Task: estimate the DFT code (r²SCAN) result for CdTe with 50% ZnTe, doped with 10^18.2 cm⁻³ As, grown at 600 °C with anion share 0.1.
Answer: log10 of the p-type carrier density in 1/cm³ 18.04, acceptor binding energy 0.0482 eV, compensating charge density (log10 of the value in cm⁻³) 12.54 and supersaturation Δμ -0.516 eV

Task: estimate the r²SCAN result for FeCoSi₂ (space group P2₁, monoclinic).
Answer: calculated E_gap 0.00 eV

Q: What does HSE give for SrBe₂N₂ (space group I4/mcm, tetragonal)?
A: The calculated smallest valence-to-conduction band separation at the same k-point is 3.18 eV.

Task: estimate the DFT code (PBEsol) result for HfO2: polar orthorhombic HfO2 with 1 Al added, and 1 Hf and 2 O removed, in charge state +1, structure eacc19.
Answer: total energy change from the initial state -0.03 eV

Q: What does r²SCAN give for ThNi₂Sn₂ (space group P4/nmm, tetragonal)?
A: The average volume per atom is 19.7 Å3/atom.

Task: estimate the GGA-PBE result for WC-type ZrTe.
Answer: density 7.49 g cm⁻³, energy relative to competing phases -25 meV/atom, E_coh 5.21 eV atom⁻¹ and density of states at the Fermi energy 0.12 per eV per atom

Task: estimate the VASP (PBEsol) result for GaSb, doped with 10^18.7 cm⁻³ Zn, grown at 400 °C with anion share 0.6 and 10^−1 bar of hydrogen, annealed at 400 °C (remark: an upper limit).
Answer: compensating charge density (log10 of the value in cm⁻³) 12

Task: estimate the r²SCAN result for Y₆TeO₁₂ (space group R3̄, rhombohedral).
Answer: enthalpy of formation -3.40 eV atom⁻¹

Task: estimate the r²SCAN+rVV10 result for Ca₂RuPd (space group Fm3̄m, cubic).
Answer: density 6.00 g cm⁻³, energy relative to competing phases 408 meV/atom, E_coh 3.87 eV atom⁻¹ and density of states at the Fermi energy 0.62 per eV per atom

Task: estimate the VASP (r²SCAN) result for InP with 1.2×10¹⁵ cm⁻³ Cd at +0.4% strain.
Answer: binding energy (BE) 44.6 meV, r.m.s. radius 2.35 nm and carrier freeze-out temperature 82.0 K

Q: What does r²SCAN give for a (110)-oriented CsCl-type IrGa surface?
A: The work function Φ is 5.05 eV.

Q: What does VASP (PBE) give for a 0.96 µm layer of doped (1 × 10¹⁵/cm³) Al₂AsSb?
A: The voltage at breakdown is 31.0 V, the log10(J_tunnel) at V_BR is -5.21 A/cm², the electron ionization threshold E_th is 2.34 eV and the electron drift velocity at the breakdown field is 0.624 10⁷ cm/s.